Computed values

ordered Ge0.6875Si0.3125 [#1], C-for-Ge substitution (CGe) (site 1 of 11), 1 in 44
functional: PET-OMat-S (machine-learned potential)
ΔE_sub: 1.93 eV

Ta3Mo4Cr [#123], Fe-for-Cr substitution (FeCr), 1 in 4
functional: SevenNet-l3i5 (machine-learned potential)
ΔE_sub: 0.01 eV